First-principles data

formula & symmetry & case & theory & remark & isotropic ⁷³Ge hyperfine constant [MHz] & ⁷³Ge dipolar hyperfine constant T (A∥ = a_iso + 2T) [MHz] \\
\hline
Ge & - & bismuth–sulfur defect pair (Bi_{Ge}–S_{Ge}), at the measured lattice, charge 0, spin 1/2, about Cs symmetry, nucleus: Ge with 4 Ge at 2.45 Å, 6.15 Å from the atom with the most spin, mean of 2 alike & PBEsol on HSE06 geometries & this charge is never the stable one; sensitive to the k-mesh; the isotropic part lacks core polarization & -15.4 & -1.12 \\
zinc-blende SiGe & No. 216 & cadmium replacing silicon, an ordered alloy, charge -1, spin 1/2, about Cs symmetry, nucleus: Ge with 4 Si at 2.39 to 2.40 Å, 3.79 Å from the atom with the most spin & PBEsol on HSE06 geometries & sensitive to the k-mesh; the isotropic part lacks core polarization & -5.24 & -1.63 \\